formula	case	theory	remark	result
unsupported 3-cation-layer HfO$_{2}$ (111) slab cleaved from the monoclinic P21/c phase	with 4 H2O taken up on each face per 49 Å² cell	r2SCAN+rVV10	not checked against measurements	average bond length of 3-fold coordinated surface O 2.10 Å; avg. Bader charge of surface O (CN = 3) -1.31 e; average bond length of 4-fold coordinated surface O 2.18 Å; avg. Bader charge of surface O (CN = 4) -1.35 e; mean metal–ligand bond length of surface OH species attached to 1 metal centre 2.11 Å; average Bader charge of surface OH bonded to 1 cation -0.70 e
unsupported 5-cation-layer Hf$_{0.5}$Zr$_{0.5}$O$_{2}$ (111) slab cleaved from the monoclinic P21/c phase	Hf and Zr in alternate planes, with 4 H2O taken up on each face per 49 Å² cell	r2SCAN+rVV10	not checked against measurements; sensitive to the arrangement of H	mean bond length of oxygen with 3 cation neighbours on the face of higher vacuum level E$_{vac}$ 2.11 Å; average Bader charge of O bonded to 3 cations at the surface with the higher vacuum level -1.31 e; mean bond length of oxygen with 4 cation neighbours on the face of higher vacuum level E$_{vac}$ 2.18 Å; average Bader charge of O bonded to 4 cations at the surface with the higher vacuum level -1.35 e; average bond distance d$_{avg}$ on the higher-vacuum-level face for OH coordinated by 1 cation 2.11 Å; mean QTAIM charge of OH bonded to 1 cation at the surface with the higher vacuum energy level -0.69 e
a free-standing (110) film of 8 cation layers cut from polar orthorhombic (Pca21) ZrO2	polar axis c, with 3 × (O added as a peroxide) on each face per 37 Å² cell	r2SCAN+rVV10	not checked against measurements	average bond length of 3-fold coordinated surface O 2.07 Å; avg. Bader charge of surface O (CN = 3) -1.31 e; mean bond length of peroxide O bound to 1 cation (at the surface) 2.06 Å; mean Bader charge of peroxide O bound to 1 cation (at the surface) -0.52 e; mean bond length of peroxide O bound to 2 cations (at the surface) 2.21 Å; mean Bader charge of peroxide O bound to 2 cations (at the surface) -0.66 e
a free-standing (110) film of 7 cation layers cut from zinc blende (F-43m) ZnO	indexed on a 4.5 × 4.5 × 4.5 Å cell, bare	r2SCAN+rVV10	not checked against measurements	average bond length of 3-fold coordinated surface O 1.89 Å; avg. Bader charge of surface O (CN = 3) -1.21 e